crystal & space group & system & method & result \\
\hline
FeCo2InN & P2/m & - & HSE12 & largest on-site spin moment 2.597 μB \\
CeCu₂Si₂ & No. 139 & - & LDA & density of states within about 0.2 eV of the Fermi energy 1.661 states/eV per atom \\
PtAg3 & Pm-3m & - & r2SCAN+rVV10 & density of states within about 0.4 eV of the Fermi energy 0.295 states/eV per atom \\
Al₂AsSb & No. 12 & Ge incorporated on the Sb sublattice, 1 in 18 & HSE & density of states within about 0.4 eV of the Fermi energy 0.309 states/eV per atom \\
Nb₂CoSi₂ (010) surface & No. 12 & 3.7 Å film & r²SCAN & density of states within about 0.2 eV of the Fermi energy 0.817 states/eV per atom \\
In₄AlGaTe₂Se₄ & No. 8 & - & MACE-MPA-0+D3(BJ) (machine-learned potential) & shear modulus (VRH average) 14.63 GPa; modulus of elasticity (Hill average) 37.31 GPa; maximum zone-centre phonon frequency ω_max of the modelled cell 317.0 1/cm; mixing energy relative to In₂GaTeSe₂ and In₂AlTeSe₂ in the Cm structure 3.942 meV per atom; Poisson's ratio (Voigt–Reuss–Hill average) 0.275 \\
CoAlGe & P4/nmm & Sn substituting for Ge, 1 in 8 & HSE & density of states within about 0.4 eV of the Fermi energy 0.259 states/eV per atom; spin polarization near the Fermi level 4.16 %; total spin magnetic moment of the cell 5.687 μB; largest on-site spin moment 0.914 μB \\
Pd8ZnIn2 & C2/m & - & r2SCAN+SOC & density of states within about 0.4 eV of the Fermi energy 0.433 states/eV per atom \\